crystal & space group & theory & result \\
\hline
Eu$_3$O$_{16}$P$_4$Zr & Cm, No. 8 & DFT-r2SCAN & P 3p orbital occupancy per atom 1.0; phosphorus 3p band centre (filled states only, Fermi level at zero) -7.12 eV; O 2p orbital occupancy per atom 4.9; oxygen 2p band centre (filled states only, Fermi level at zero) -4.73 eV \\
Ag$_5$Ga$_2$Zn & Immm, No. 71 & DFT-r2SCAN & Ga 4p orbital occupancy per atom 2.4; gallium 4p band centre (filled states only, Fermi level at zero) -3.39 eV \\
AgAlLa$_2$S$_5$ & Cmc2$_1$, No. 36 & DFT-r2SCAN & S 3p orbital occupancy per atom 4.8; barycentre of the filled part of the S 3p band referenced to the valence band edge E$_v$ -2.49 eV \\
F$_6$FeNa & P4$_2$nm, No. 102 & r²SCAN+U & Fe 3d orbital occupancy per atom 5.4; barycentre of the filled part of the Fe 3d band referenced to the valence band edge E$_v$ -5.17 eV; F 2p orbital occupancy per atom 5.5; barycentre of the filled part of the F 2p band referenced to the valence band edge E$_v$ -1.59 eV \\
F$_6$KMoRb$_2$ & Fm$\bar{3}$m, No. 225 & r²SCAN+U & F 2p orbital occupancy per atom 5.7; barycentre of the filled part of the F 2p band referenced to the valence band edge E$_v$ -4.17 eV \\
Bi$_2$InO$_6$Tl & R3, No. 146 & DFT-r2SCAN & Tl 6s orbital occupancy per atom 0.8; barycentre of the filled part of the Tl 6s band referenced to the valence band edge E$_v$ -5.57 eV; Tl 6p orbital occupancy per atom 0.8; barycentre of the filled part of the Tl 6p band referenced to the valence band edge E$_v$ -3.21 eV; Bi 6s orbital occupancy per atom 1.7; barycentre of the filled part of the Bi 6s band referenced to the valence band edge E$_v$ -8.05 eV \\
Br$_4$Cl$_2$CrRb$_2$ & Cmme, No. 67 & r²SCAN+U+rVV10 & Cl 3p orbital occupancy per atom 5.6; barycentre of the filled part of the Cl 3p band referenced to the valence band edge E$_v$ -1.72 eV \\
Al$_4$Pt$_3$Rh & R3, No. 146 & DFT-r2SCAN & Rh 4d orbital occupancy per atom 8.5; rhodium 4d band centre (filled states only, Fermi level at zero) -2.59 eV; Pt 5d orbital occupancy per atom 9.0; platinum 5d band centre (filled states only, Fermi level at zero) -4.05 eV; Al 3p orbital occupancy per atom 2.1; aluminum 3p band centre (filled states only, Fermi level at zero) -4.49 eV \\
IrNiPtRu & P4mm, No. 99 & DFT-r2SCAN & Pt 5d orbital occupancy per atom 8.9; platinum 5d band centre (filled states only, Fermi level at zero) -3.95 eV \\
Ta2CTe2 & P-3m1 & r²SCAN+rVV10 & Ta 5d orbital occupancy per atom 3.9; tantalum 5d band centre (filled states only, Fermi level at zero) -3.71 eV; C 2p orbital occupancy per atom 3.3; carbon 2p band centre (filled states only, Fermi level at zero) -4.91 eV; Te 5s orbital occupancy per atom 1.8; tellurium 5s band centre (filled states only, Fermi level at zero) -11.64 eV \\
ordered SrPt$_2$Ge$_{1.5}$Si$_{0.5}$ & P$\bar{4}$m2, No. 115 & DFT-r2SCAN & Si 3p orbital occupancy per atom 2.9; silicon 3p band centre (filled states only, Fermi level at zero) -3.57 eV \\
BrCuHgS & Pmma, No. 51 & r²SCAN+rVV10 & Br 4p orbital occupancy per atom 5.7; barycentre of the filled part of the Br 4p band referenced to the valence band edge E$_v$ -3.15 eV \\
Bi34Ir3Br37 & P1 & r²SCAN+rVV10 & Bi 6s orbital occupancy per atom 1.9; barycentre of the filled part of the Bi 6s band referenced to the valence band edge E$_v$ -10.53 eV; Bi 6p orbital occupancy per atom 2.6; Ir 5d orbital occupancy per atom 8.1; barycentre of the filled part of the Ir 5d band referenced to the valence band edge E$_v$ -2.36 eV; Br 4p orbital occupancy per atom 5.4 \\
Ac$_2$CeCs$_2$S$_6$ & C2/m, No. 12 & r²SCAN+rVV10 & Ac 5f orbital occupancy per atom 0.5; barycentre of the filled part of the Ac 5f band referenced to the valence band edge E$_v$ -1.97 eV; S 3p orbital occupancy per atom 4.7; barycentre of the filled part of the S 3p band referenced to the valence band edge E$_v$ -0.98 eV \\
CsCu$_3$Dy$_2$S$_5$ & Cmcm, No. 63 & DFT-r2SCAN & Cs 5p orbital occupancy per atom 6.0; barycentre of the filled part of the Cs 5p band referenced to the valence band edge E$_v$ -8.49 eV; Dy 5d orbital occupancy per atom 2.0; Cu 3d orbital occupancy per atom 9.7; barycentre of the filled part of the Cu 3d band referenced to the valence band edge E$_v$ -1.91 eV; S 3p orbital occupancy per atom 4.9 \\
C$_{17}$H$_{12}$MnNO$_4$ & P$\bar{1}$, No. 2 & r²SCAN+rVV10 & N 2p orbital occupancy per atom 3.5; barycentre of the filled part of the N 2p band referenced to the valence band edge E$_v$ -5.21 eV; H 1s orbital occupancy per atom 0.7; barycentre of the filled part of the H 1s band referenced to the valence band edge E$_v$ -5.80 eV; Mn 3d orbital occupancy per atom 5.8; barycentre of the filled part of the Mn 3d band referenced to the valence band edge E$_v$ -1.75 eV \\